First-principles data

Calculations on Mo1 S1 Te1 in Pm, monoclinic with HSE06@PBE yield a calculated smallest direct gap of 1.091 eV.
With GGA-PBE, we obtain for Cd2 Te3 Zn1 in I4̄m2, tetragonal ((001) plane strained biaxially by -3%, remaining dimensions unchanged) (remark: doubtful) a strain energy per atom of 17.50 meV/atom.
Calculations on ordered Nb₀.₇₅Ta₀.₂₅O₂ in C222, orthorhombic ((100)-plane biaxial strain: +1%) with r²SCAN yield a cell parameter a of 5.651 angstrom, a length of lattice vector b of 8.920 angstrom, a cell parameter along the c axis of 5.767 angstrom, a volumetric mass density of 6.714 g/cc, an average nearest-neighbor distance ⟨dNN⟩ of 1.989 angstrom and a minimum first-shell distance around Nb of 1.952 angstrom.
When Ti (P63/mmc) is measured, the longitudinal speed of sound is 5.99 km/s (298 K) and the transverse speed of sound is 3125 m/s (298 K). When Ti (hcp, P63/mmc) is measured, the Poisson's ratio is 0.321. When Ti (α, A3, P63/mmc) is measured, the Debye temperature is 415 K. With r²SCAN, we obtain for Ti in Fm-3m a C44 of 66.49 GPa, a Poisson's ratio (Voigt–Reuss–Hill average) of 0.344, a longitudinal sound velocity vl (polycrystalline) of 6.029 km s⁻¹, a vt (polycrystal) of 2.938 km s⁻¹ and a Debye temperature derived from elastic moduli of 379.6 K.
Measurements on ZrO2 (phase not stated) find a band gap of 5.8 eV (gate oxide). With LDA, we obtain for anatase-type zirconium dioxide a calculated Eg of 3.81 eV.
Calculations on spinel sodium tungstate ((001)-plane biaxial strain: +2.4%) with GGA-PBEsol yield a directionally averaged hole effective mass (harmonic mean) of 4.088 m_e, a strain energy per atom of 5.255 meV/atom and a mean in-plane stress σ∥ (positive = tensile) of 2.398 GPa.
With GGA-PBE, we obtain for ordered CdS₀.₂₅Se₀.₂₅Te₀.₅ in Pm, monoclinic (at p = 1.5 GPa) a cell parameter a of 6.214 angstrom, a length of lattice vector b of 4.422 angstrom, a cell parameter along the c axis of 8.871 angstrom, a volumetric mass density of 5.557 g/cc and an average nearest-neighbor distance ⟨dNN⟩ of 2.640 angstrom.
Calculations on ordered Sn₀.₂₅Si₀.₇₅ in P3m1, trigonal (+0.8% uniaxial deformation along [112̄0]) with LDA yield a mean ε_trans of -0.207 %.
With MACE-MPA-0 (machine-learned potential), we obtain for ordered LiTa₀.₅Nb₀.₅Se₃ in R3, rhombohedral a lowest optical-branch frequency at the BZ center (negative for an imaginary mode) of 31.67 cm⁻¹.
Calculations on Sc2InGaO6 in Cm (+1.5% uniaxial strain along [010], other dimensions held) with GGA-PBE yield a me* of 0.44 m_e.
Calculations on Al2 F8 K1 Tl1 in Cmmm, orthorhombic with GGA-PBEsol yield a maximum distance from K to its first-shell neighbors of 2.873 angstrom.
With GGA-PBEsol, we obtain for Ge1 O6 Si2 in C2, monoclinic (+1.2% uniaxial deformation along [001]) a cell volume per atom of 13.2 Å³ per atom.